{"compound": "CoCu12", "space_group": "Im-3", "method": "PBEsol", "crystal density [g/cc]": 9.03, "formation energy with respect to competing phases [meV/atom]": 151, "N(EF) [per eV per atom]": 0.48}
{"compound": "2H-WSe2", "system": "V_W^{×} defect, at the W-rich extreme", "method": "r2SCAN+rVV10", "defect formation enthalpy ΔHf [eV]": 5.50}
{"compound": "monoclinic Nd5NSe4 (31-2)", "space_group": "C2/m, no. 12", "method": "r2SCAN", "adsorption energy of intact NH3 (r²SCAN) [eV]": -0.84}
{"compound": "triclinic Mg6Cd6Sn12P23I", "space_group": "P1, no. 1", "method": "HSEsol", "net magnetic moment μ [μB/atom]": 0.00}
{"compound": "Al6AsP5", "space_group": "Cm", "method": "DD-r2SCANH with spin-orbit coupling", "calculated band gap Eg [eV]": 2.47}
{"compound": "tetragonal K3Mg2F7", "space_group": "I4/mmm, no. 139", "method": "r2SCAN+rVV10", "crystal density [g/cc]": 3.04, "formation energy with respect to competing phases [meV/atom]": -1, "E_coh per atom [eV atom⁻¹]": 4.57}
{"compound": "KB2C4N", "space_group": "P1", "method": "r2SCAN+rVV10", "volume [Å3/atom]": 12.8}
{"compound": "orthorhombic HfNiCu2", "space_group": "Pmmn, no. 59", "method": "r2SCAN, from the Fermi surface", "average plasma frequency ωp [eV]": 4.07}
{"compound": "olivine-type LiInSiO4", "method": "HSE06", "net magnetic moment μ [μB/atom]": 0.00}
{"compound": "triclinic Ca7Mn8SbTe8O48", "space_group": "P1, no. 1", "method": "r2SCAN+U", "remark": "the magnetic order is undecided", "net magnetic moment μ [μB/atom]": 0.01}
{"compound": "tetragonal MnZr4N5", "space_group": "I4/m, no. 87", "method": "r2SCAN", "enthalpy of formation [eV atom⁻¹]": -1.69}
{"compound": "orthorhombic AuAl (111)", "space_group": "Pnma, no. 62", "method": "r2SCAN", "surface formation energy [J/m^2]": 1.09}